KScSe₂ (potassium scandium selenide) (space group P4/mbm) | MS1 | formation enthalpy: -1.40 eV per atom